Formula; Space group; Theory; Result
InClF₂; #20; r2SCAN with spin-orbit coupling; "r2SCAN Rashba fraction of the CBM spin texture 0.00 %; valley splitting Δ_v of the valence band edge at the r²SCAN level 0.000 meV"
Sr₃BSbN₂; #221; r2SCAN with spin-orbit coupling; "r2SCAN Rashba fraction of the CBM spin texture 0.00 %; valley splitting Δ_v of the valence band edge at the r²SCAN level 0.000 meV"
Cs₈Li₅Cu₃Te₈; #115; r2SCAN with spin-orbit coupling; "r2SCAN Rashba fraction of the CBM spin texture 0.00 %; r²SCAN single-axis weight of the spin polarisation at the bottom of the conduction band 50 %; r2SCAN overall share of conduction-band-edge spins along a single axis 50 %; valley splitting Δ_v of the valence band edge at the r²SCAN level 0.000 meV"
Na2Sr2Th3N6; R-3m; r2SCAN with spin-orbit coupling; "r2SCAN Rashba fraction of the CBM spin texture 0.00 %; valley splitting Δ_v of the valence band edge at the r²SCAN level 0.000 meV"